F6 Nb1 Rb2 in P$\bar{3}$m1, O replacing F, 5.56% O-doped / rev-vdW-DF2 (remark: doubtful: the cells may differ in a second way, such as a distortion that only some of them made, so their differences needn't come from the stated change) / density of states within about 0.4 eV of the Fermi energy: 0.074 states/eV per atom
C6 Hf2 Nb1 Ta5 in R3m, middle dopant pair / HSE06 / density of states within about 0.4 eV of the Fermi energy: 0.326 states/eV per atom
Nb8 Ta1 Ti2 in C2/m / BEEF-vdW / density of states within about 0.4 eV of the Fermi energy: 1.507 states/eV per atom
Bi3 Ca5 O12 in P$\bar{6}$2m, neutral Ca-site vacancy (7-fold site), supercell of 40 atoms / HSE06 / density of states within about 0.4 eV of the Fermi energy: 0.000 states/eV per atom
Cr1 N2 Ti1 in P$\bar{3}$m1, vanadium replacing Cr (site 2 of 2), site fraction 1/12 / PBEsol (remark: not the ground state; doubtful) / density of states within about 0.4 eV of the Fermi energy: 0.580 states/eV per atom / spin polarisation near the Fermi level: 28.57 % / total spin moment per cell: 23.51 Bohr magnetons / maximum local spin moment: 2.110 Bohr magnetons
Ag1 Pt9 Y2 in P4/mmm, neutral Pt-on-Y antisite, supercell of 24 atoms / PBEsol / density of states within about 0.4 eV of the Fermi energy: 0.918 states/eV per atom
Ni3CuAl4 in Pmmm / optPBE-vdW / density of states within about 0.4 eV of the Fermi energy: 0.341 states/eV per atom
Au3 Sn1 Ta12 in Fm$\bar{3}$ / r²SCAN+SOC / density of states within about 0.4 eV of the Fermi energy: 0.823 states/eV per atom
Co2 Fe1 N1 Rh1 in P2/m, C replacing N, site fraction 1/6 / r2SCAN / density of states within about 0.4 eV of the Fermi energy: 0.669 states/eV per atom / spin polarisation near the Fermi level: -65.09 % / total spin moment per cell: 45.14 Bohr magnetons / maximum local spin moment: 2.994 Bohr magnetons
Fe1 P2 Ru1 in Pmc2$_1$ / r2SCAN / density of states within about 0.4 eV of the Fermi energy: 0.313 states/eV per atom / spin polarisation near the Fermi level: -43.86 % / VRH shear modulus G: 123.4 GPa / Hill Young's modulus E$_H$: 309.6 GPa / maximum local spin moment: 0.486 Bohr magnetons / VRH Poisson's ratio: 0.254
Ba2Ga7Sn in P-4m2 / HISS (remark: doubtful) / density of states within about 0.4 eV of the Fermi energy: 0.241 states/eV per atom
Pt2 Se4 Te2 Zr1 in P3m1 / rVV10 / density of states within about 0.4 eV of the Fermi energy: 0.297 states/eV per atom
Ba5Bi2P in P-1, neutral Bi vacancy, 32-atom cell / PBEsol / density of states within about 0.4 eV of the Fermi energy: 0.717 states/eV per atom
Cu4 In1 Tb1 in F$\bar{4}$3m, Zn replacing Cu, site fraction 1/16 / PBEsol / density of states within about 0.4 eV of the Fermi energy: 1.216 states/eV per atom / spin polarisation near the Fermi level: -85.79 % / total spin moment per cell: 23.6 Bohr magnetons / maximum local spin moment: 5.826 Bohr magnetons
C2 In2 Ti1 V3 in P3m1, Ta replacing Ti, site fraction 1/4 / PBEsol / density of states within about 0.4 eV of the Fermi energy: 0.611 states/eV per atom
Ti2VPd8 in C2/m / PBEsol / density of states within about 0.4 eV of the Fermi energy: 0.730 states/eV per atom